Simulation summary

47.8ZnO–41.1SnO$_2$–11.1In$_2$O$_3$ glass (mol%) / r2SCAN+rVV10 (remark: a learned potential made the glass) / Cahill-Pohl minimum thermal conductivity at 300 K: 0.95 W/(m K) / Cahill-Pohl minimum thermal conductivity at high temperature: 1.1 W/(m K) / longitudinal speed of sound: 5.21 km/s / transverse speed of sound: 2.56 km/s
Ge$_{20}$Ag$_{11}$Se$_{47}$S$_{22}$ glass / r2SCAN+rVV10 (remark: a learned potential made the glass; its conductivities tend to be high) / Cahill-Pohl minimum thermal conductivity at 300 K: 0.31 W/(m K) / Cahill-Pohl minimum thermal conductivity at high temperature: 0.32 W/(m K) / longitudinal speed of sound: 2.49 km/s / transverse speed of sound: 1.30 km/s
amorphous Si40N35H25 at 2.355 g/cm³ / r2SCAN+rVV10 (remark: a learned potential made the glass) / Cahill-Pohl minimum thermal conductivity at 300 K: 1.4 W/(m K) / Cahill-Pohl minimum thermal conductivity at high temperature: 1.9 W/(m K) / longitudinal speed of sound: 8.06 km/s / transverse speed of sound: 4.72 km/s
Si$_{0.65}$La$_{0.35}$O$_{0.644}$N$_{0.787}$ glass / r2SCAN+rVV10 (remark: a learned potential made the glass) / Cahill-Pohl minimum thermal conductivity at 300 K: 1.0 W/(m K) / Cahill-Pohl minimum thermal conductivity at high temperature: 1.2 W/(m K) / longitudinal speed of sound: 5.93 km/s / transverse speed of sound: 3.13 km/s
30.7In$_2$O$_3$–39.2ZnO–30.1ZrO$_2$ glass (mol%) / r2SCAN+rVV10 (remark: a learned potential made the glass) / Cahill-Pohl minimum thermal conductivity at 300 K: 0.91 W/(m K) / Cahill-Pohl minimum thermal conductivity at high temperature: 1.0 W/(m K) / longitudinal speed of sound: 5.01 km/s / transverse speed of sound: 2.51 km/s
79ZrO$_2$–21HfO$_2$ glass (mol%) / r2SCAN+rVV10 (remark: a learned potential made the glass) / Cahill-Pohl minimum thermal conductivity at 300 K: 1.0 W/(m K) / Cahill-Pohl minimum thermal conductivity at high temperature: 1.2 W/(m K) / longitudinal speed of sound: 5.61 km/s / transverse speed of sound: 2.89 km/s
amorphous Al55Si45 oxynitride with 29% N / r2SCAN+rVV10 (remark: a learned potential made the glass) / Cahill-Pohl minimum thermal conductivity at 300 K: 1.4 W/(m K) / Cahill-Pohl minimum thermal conductivity at high temperature: 1.9 W/(m K) / longitudinal speed of sound: 8.22 km/s / transverse speed of sound: 4.62 km/s
Sb$_{49}$Te$_{29}$Se$_{22}$ glass / r2SCAN+rVV10 (remark: a learned potential made the glass; its conductivities tend to be high) / Cahill-Pohl minimum thermal conductivity at 300 K: 0.25 W/(m K) / Cahill-Pohl minimum thermal conductivity at high temperature: 0.25 W/(m K) / longitudinal speed of sound: 2.28 km/s / transverse speed of sound: 1.21 km/s